DFT results

Within harmonic transition-state theory on RPBE//rev-vdW-DF2, the decomposition of adsorbed TiF₄ to adsorbed TiF₃ and adsorbed F on silicon-terminated C54 TiSi₂(111) with 17.6 preadsorbed titanium atoms per square nanometer (slab cell with a surface area of 1.36 nm²) (remark: the program warned about an electronic state; the saddle has no imaginary mode on a rigid slab; may be too fast, as any rise to the separated fragments isn't counted) is found to have a log10 of the forward rate constant in s⁻¹ (200 °C) of 12.8, a log10 of the forward rate constant in s⁻¹ (300 °C) of 12.8 and a log10 of the forward rate constant in s⁻¹ (400 °C) of 12.8.
C₂H₅(a) → C₂H₄(a) + H(a) on the Co(0001) facet was studied in harmonic transition-state theory on RPBE//rev-vdW-DF2, where its log10 of the forward rate constant in s⁻¹ (200 °C) equals 10.7, its log10 of the forward rate constant in s⁻¹ (300 °C) equals 11.0, its log10 of the forward rate constant in s⁻¹ (400 °C) equals 11.3 and its log10 of the backward rate constant in s⁻¹ (300 °C, per site at unit coverages) equals 8.4.
Within harmonic transition-state theory on RPBE//rev-vdW-DF2, the Mo(NH₂)Cl(a) + H(a) → Mo(NH₂)(a) + HCl(a) step on a β-Mo₂N(001) slab with both Mo and N in the terminating layer (remark: the program warned about an electronic state; the saddle is only one stage's, and another may be higher; DFT didn't follow the whole path) is found to have a log10 of the forward rate constant in s⁻¹ (200 °C, per site at unit coverages) of -17.2, a log10 of the forward rate constant in s⁻¹ (300 °C, per site at unit coverages) of -11.7 and a log10 of the forward rate constant in s⁻¹ (400 °C, per site at unit coverages) of -7.9.
the reaction Mo(CH2CHCH2)Cp(CO)2* → Mo(CH2CHCH2)(CO)2* + (Cp)* on Mo(110) precovered with 11.4 H per nm² (slab cell with a surface area of 1.75 nm²) was studied in harmonic transition-state theory on optB88-vdW//rev-vdW-DF2 (remark: the same calculation in rev-vdW-DF2 missed its lab check on clean surfaces' barriers; an adsorbed state may be short-lived; a lower path may have been missed; only an estimate, as no saddle converged; may be too fast, as any rise to the separated fragments isn't counted; DFT didn't follow the whole path), where its log10 of the forward rate constant in s⁻¹ (200 °C) equals -22.5, its log10 of the forward rate constant in s⁻¹ (300 °C) equals -16.1 and its log10 of the forward rate constant in s⁻¹ (400 °C) equals -11.6.
Within harmonic transition-state theory on optB88-vdW//rev-vdW-DF2, the cleavage reaction N₂H₄(a) → 2 NH₂(a) on the NH-covered Rh(111) facet (4.0 NH per square nanometre) (slab cell with a surface area of 1.01 nm²) (remark: the same calculation in rev-vdW-DF2 missed its lab check on clean surfaces' barriers) is found to have a log10 of the forward rate constant in s⁻¹ (200 °C) of 8.6, a log10 of the forward rate constant in s⁻¹ (300 °C) of 9.2, a log10 of the forward rate constant in s⁻¹ (400 °C) of 9.7 and a log10 of the backward rate constant in s⁻¹ (300 °C, per site at unit coverages) of -0.4.
the reaction H2* + I* → HI* + H* on Cu(111) was studied in harmonic transition-state theory on r2SCAN+rVV10//rev-vdW-DF2 (remark: the same calculation in rev-vdW-DF2 missed its lab check on barriers; probably too high; only an estimate, as no saddle converged), where its log10 of the forward rate constant in s⁻¹ (200 °C, per site at unit coverages) equals -2.7, its log10 of the forward rate constant in s⁻¹ (300 °C, per site at unit coverages) equals -0.5, its log10 of the forward rate constant in s⁻¹ (400 °C, per site at unit coverages) equals 1.1 and its log10 of the backward rate constant in s⁻¹ (300 °C, per site at unit coverages) equals 12.9.
Within harmonic transition-state theory on rev-vdW-DF2, CH₃C(CH₂)CH₃(a) → CH₃C(CH₂)CH₂(a) + H(a) on the Ru(101̄1) facet (remark: this method missed its lab check on barriers) is found to have a log10 of the forward rate constant in s⁻¹ (200 °C) of 11.6, a log10 of the forward rate constant in s⁻¹ (300 °C) of 11.8, a log10 of the forward rate constant in s⁻¹ (400 °C) of 11.9, a log10 of the backward rate constant in s⁻¹ (300 °C, per site at unit coverages) of 5.2 and a log10 of the reaction probability per collision from the gas (300 °C) of 0.0.
the SiH₃CH₂CHCH₂* → SiH₂CH₂CHCH₂* + H* step on the Si-terminated PtSi(011) slab (axes b < a < c) was studied in harmonic transition-state theory on rev-vdW-DF2 (remark: this method missed its lab check on barriers; the saddle has no imaginary mode on a rigid slab; the barrier may be too low, as DFT didn't follow the whole path), where its log10 of the forward rate constant in s⁻¹ (200 °C) equals 8.2, its log10 of the forward rate constant in s⁻¹ (300 °C) equals 8.7, its log10 of the forward rate constant in s⁻¹ (400 °C) equals 9.1, its log10 of the backward rate constant in s⁻¹ (300 °C, per site at unit coverages) equals 1.3 and its log10 of the reaction probability per collision from the gas (300 °C) equals 0.0.